Simulation summary

compound, symmetry, case, method, remark, result
SrAu2AgGe, Imm2, -, v2-sregTM, -, density of electronic states g(E) within roughly 0.2 eV on either side of the Fermi level 0.432 states/eV per atom
CaNiGa₄ (001), Pmma, 20.5 Å thick layer, r²SCAN, -, surface formation energy 0.71 J/m2
TaTe₂Br₂, C2/m, "I at the Te position (4-fold site), 1/16 substitution", r²SCAN+D3(BJ), -, a 6.785 Å; cell parameter along the b axis 12.29 Å; cell length c 7.518 Å; average distance from the impurity site to the 4 nearest atoms 2.982 Å; relative change in volume per atom 0.524 %
Ga4SbAs3, Amm2, -, r²SCAN, -, average distance from Sb to its 4 nearest neighbors 2.603 Å
Ta₈W (100), I4/mmm, 19.6 Å thick layer, mBEEF, doubtful: it includes the strain energy of another functional's geometry, surface formation energy 2.54 J/m2
PtTe, R3̄m, "Se at the Pt position, 1/14 substitution", mBEEF, -, density of electronic states g(E) within roughly 0.4 eV on either side of the Fermi level 0.451 states/eV per atom
Ba₂LaTaO₆, R3̄, "Mg at the Ba position, 12.5% Mg doping", r²SCAN, -, theoretical largest energy gap near the Fermi level 4.226 eV; theoretical energy gap between occupied and unoccupied states 4.226 eV
TaBSe, R3̄m, "neutral Ta vacancy defect, 24-site supercell, all Δμ = 0 relative to the elemental phases", HSE06+D3(BJ), doubtful: it includes the strain energy of another functional's geometry, E_form 6.12 eV
Ca₄Sn₂N, I4₁/amd, -, PET-OMAD-S (machine-learned potential), -, frequency of the lowest Γ-point optical mode (negative values denote imaginary frequencies) 25.09 cm-1
Sn₄PtS₉Se, Cm, "Pb at the Sn position (site 4 of 4), 12.5% Pb doping", HSE06+D3, -, theoretical largest energy gap near the Fermi level 1.411 eV; theoretical energy gap between occupied and unoccupied states 1.411 eV
Ti₂AgAl₃ (112̄0), P3m1, 7.3 Å thick layer, HSE, doubtful: it includes the strain energy of another functional's geometry, surface formation energy 1.43 J/m2
Rb₂Ag₂ZrSe₂Te₂, C2, -, LDA, -, theoretical largest energy gap near the Fermi level 1.377 eV; theoretical energy gap between occupied and unoccupied states 1.377 eV
ordered Hf₀.₅Ti₀.₅Te₂, P2/m, "2D sheet, 1-layer slab", optB88-vdW, -, theoretical band-gap energy 0.00 eV
Ca2HfTaN4, P2/m, "O substituting for N (next to 3 Ca, 2 Hf and 1 Ta), 1 in 16", optB88-vdW, -, density of electronic states g(E) within roughly 0.4 eV on either side of the Fermi level 0.222 states/eV per atom
RbGeVCl₆, P312, -, HSE, doubtful, theoretical largest energy gap near the Fermi level 2.125 eV
SrNiAl2, R3m, -, r²SCAN+rVV10, -, atomic volume 22.0 Å³/atom